{"compound": "Y3HfO", "space_group": "Pm-3m", "method": "DFT (LDA)", "bulk modulus K [GPa]": 91}
{"compound": "SrCu3InSe4", "space_group": "Ama2", "method": "DFT-PBEsol", "harmonic mean of the directional hole effective masses [m_e]": 0.485}
{"compound": "V2B", "space_group": "I4/mcm", "system": "under 20 GPa", "method": "DFT-HSE06", "calculated band gap [eV]": 0.00}
{"compound": "BaB6", "space_group": "Pm-3m", "method": "DFT-HSE06", "calculated band gap [eV]": 0.39}